Simulation summary

When Hg2Mn4S5Se in #156 is calculated with GGA-PBEsol, the magnetic moment is 1.66 μB/atom.
We ran HSE on Ba2Hf13O22 in Cmce (on the lattice of Ba2Ti13O22) and found that its calculated band gap is 0.00 eV.
When Fe2Co2Al3Si in P4mm is calculated with GGA-PBEsol, the density of states within about 0.4 eV of the Fermi level is 0.643 states/eV per atom, the spin polarisation near the Fermi level is -14.09 %, the largest spin moment on one atom is 0.472 μB and the energy relative to the P4/mmm order with 8% unlike pairs is -14.67 meV/atom.
We ran GGA-PBEsol on HP3-silicon(IV) sulfide and found that its calculated band gap is 2.90 eV.
When Al3InP3N in #25 is calculated with r²SCAN, the calculated smallest direct gap is 1.299 eV.
When Sn2K2O5 in #12 is calculated with HSE, the calculated smallest direct gap is 2.941 eV and the median energy of the optical transitions is 10.22 eV.
When B2 ruthenium monoaluminide (+1.5% shear deformation between [001] and [110]) is calculated with PET-MAD-S 1.6 (machine-learned potential), the energy relative to the unstrained cell is 1.214 meV/atom and the shear stress is 1.913 GPa.
We ran DFT-LDA on RuCoFeGe in #160 (remark: doubtful: it includes the strain energy of another functional's geometry) and found that its energy relative to the P3m1 order with 33% unlike pairs is -1.333 meV/atom.